When interstitial Si in GeAsSe [Pnna] is calculated with hybrid DFT (HSE06) (remark: the guest may have taken a host atom's site), the distance between Si and its nearest neighbor Ge in the 0 charge state is 2.36 Å.

We ran hybrid DFT (HSE06) on Si on Te's site in α-GeTe [R3m] and found that its distance between Si and its nearest neighbor Ge in the -2 charge state is 2.55 Å and its silicon displacement from the lattice site in the -2 charge state is 0.14 Å.